La3TeO9B in P6_3, No. 173 by DFT-r2SCAN → highest lattice vibrational frequency 1336 1/cm, zone-center wavenumber ν_LO of the highest longitudinal mode 1336 1/cm, average phonon frequency 389 1/cm, Debye temperature Θ_D based on the mean phonon frequency ⟨ω⟩ 747 K, largest phonon band gap 316 1/cm, zero-point energy 72.4 meV atom⁻¹
BaW2TeO9 in P21 by DFT-r2SCAN → NN W–O separation 1.74 Å, NN Te–O separation 1.88 Å, NN Ba–O separation 2.72 Å
rhombohedral perovskite CuLaO3 by DFT-r2SCAN (remark: without LO-TO splitting) → top zone-centre optical mode 599 1/cm
Ni2Si in Pmmn, No. 59 by DFT-r2SCAN → plasma frequency ω_p 4.3 eV, RMS Fermi speed 0.46 ×10⁶ m/s, density of states at the Fermi level for both spins 0.35 per eV per atom, electron-phonon coupling parameter λ_ep 0.19, transport electron-phonon coupling constant 0.21, phonon energy at which the cumulative transport electron-phonon coupling reaches half its total 20 meV [experiment: Ni2Si (Pnma): plasma energy = 2.4 eV (optical)]
C4H4Li2O6 in Cc, No. 9 by r2SCAN+rVV10 (remark: without LO-TO splitting) → top zone-centre optical mode 3101 1/cm
ordered Sr0.5Ca0.5CrO4 in I-4m2, No. 119 by DFT-r2SCAN → ordinary refractive index 1.774, refractive index n_c (E ∥ c) 1.880
CoLiRb2H6 in P-3m1, No. 164 by DFT-r2SCAN → root-mean-square displacement of rubidium along the c axis at 298 K 0.172 Å, square root of the mean-square displacement (MSD) of Rb along an axis normal to c at 298 K 0.138 Å, root-mean-square displacement of lithium along the c axis at 298 K 0.122 Å, square root of the mean-square displacement (MSD) of Li along an axis normal to c at 298 K 0.148 Å, root-mean-square displacement of cobalt along the c axis at 298 K 0.111 Å, square root of the mean-square displacement (MSD) of Co along an axis normal to c at 298 K 0.117 Å
MgBi2Te4 in R-3m, No. 166 by HSE06 + SOC → Seebeck coefficient α at room temperature without doping -268 μV/K, Seebeck coefficient α at 600 K without doping -130 μV/K, Seebeck coefficient α at 900 K without doping -76 μV/K
RhOF in Pmmn, at 600 K by r2SCAN+rVV10 → lattice thermal conductivity along the a axis 53 W/m·K, phonon thermal conductivity along b 20 W/m·K, lattice thermal conductivity along [001] 2.7 W/m·K
La2S3 in Pnma, No. 62 by r2SCAN+rVV10 and r2SCAN → Fröhlich coupling constant α for electrons 1.24, electron polaron binding energy E_p 45 meV, electron polaron mass 0.61 mₑ, mean longitudinal optical phonon energy 36 meV
P4ON6 in Pnnm, No. 58 by DFT-r2SCAN (remark: has imaginary modes) → maximum imaginary frequency in the phonon spectrum (given as negative) -42 1/cm, highest lattice vibrational frequency 1498 1/cm, zone-center wavenumber ν_LO of the highest longitudinal mode 1498 1/cm
CdBaAs2O7 in P-1, No. 2 by DFT-r2SCAN (remark: without LO-TO splitting) → top zone-centre optical mode 881 1/cm
InScBa2S5 in Cmc2_1, No. 36 by r2SCAN+rVV10 → spontaneous polarization P_s 31.2 μC/cm², upper-bound estimate of the polarization reversal barrier E_b 77.0 meV atom⁻¹, potential-well depth of the polar phase (upper limit) 77.0 meV atom⁻¹, upper bound on the ideal switching field 75.4 MV/cm, energy of the nonpolar reference structure relative to the polar phase 77.0 meV atom⁻¹
La3ONS2 in C2/m, No. 12, electron transport by HSE06 + SOC → thermopower at room temperature for a doping level of 1e+18 cm⁻³ -527 μV/K, thermopower at room temperature for a doping level of 1e+19 cm⁻³ -331 μV/K, thermopower at room temperature for a doping level of 1e+20 cm⁻³ -154 μV/K, thermopower at room temperature for a doping level of 1e+21 cm⁻³ -41 μV/K
valentinite (Sb2O3) by DFT-r2SCAN → phonon contribution to the Helmholtz free energy (T = 50 K) 57 meV atom⁻¹, phonon contribution to the Helmholtz free energy (T = 100 K) 53 meV atom⁻¹, phonon contribution to the Helmholtz free energy (T = 200 K) 39 meV atom⁻¹, phonon contribution to the Helmholtz free energy (T = 298 K) 16 meV atom⁻¹, phonon contribution to the Helmholtz free energy (T = 600 K) -91 meV atom⁻¹, phonon contribution to the Helmholtz free energy (T = 1000 K) -289 meV atom⁻¹
WSrON2 in Pca2_1, No. 29 by DFT-r2SCAN → spontaneous polarization P_s 88.9 μC/cm², upper-bound estimate of the polarization reversal barrier E_b 31.7 meV atom⁻¹, potential-well depth of the polar phase (upper limit) 31.7 meV atom⁻¹, upper bound on the ideal switching field 7.3 MV/cm, energy of the nonpolar reference structure relative to the polar phase 31.7 meV atom⁻¹